First-principles data

TlPt2S3 [#164], -0.75% equibiaxial strain in (0001) / SevenNet-l3i5 (machine-learned potential) / volume 23.0 Å^3/atom
Al2SbAs [#115] / PBEsol / lowest q = 0 optical phonon frequency ν_opt (minus sign if imaginary) 72.94 cm-1
W2ZrHfN4O4 [#8] / PBEsol / ΔH_f -1.78 eV per atom
ZrSi2GeO8 [#2] / mBJ / reciprocal of the direction-averaged inverse hole effective mass 1.899 m0
Ga2LiNaSe4 [#20] / PBEsol / bulk modulus K 26 GPa
Si7Ge4Sn3 [Cm] / PET-OMat-S (machine-learned potential) / ΔH_f 0.09 eV per atom
SnGeSe2, free-standing 2D crystal, under an in-plane biaxial strain of +2.4% / PBEsol (remark: doubtful) / valence band maximum below the vacuum level 5.01 eV
NbTaN2 [#8] / PW91 (remark: doubtful: it includes the strain energy of another functional's geometry) / ΔH_f -1.17 eV per atom
SnBaO2 [#99] / PET-OMat-S (machine-learned potential) / VRH shear modulus G 27.85 GPa / VRH-averaged elastic modulus E 69.30 GPa / C11 88.96 GPa / C12 63.79 GPa / C13 22.23 GPa / C33 50.52 GPa
ZnMg2O3 [#12], -3% equibiaxial strain in (001) / SevenNet-0 (machine-learned potential) / total energy per atom referenced to zero strain 16.55 meV atom⁻¹ / ⟨σ_∥⟩ (tension positive) -9.508 GPa
Al3PAs2 [#44], at the lattice parameters of Ga3PAs2 / PBEsol (remark: doubtful) / average electron effective mass 0.31 m0
MoW2O9 [#123] / LDA / ΔH_f -2.39 eV per atom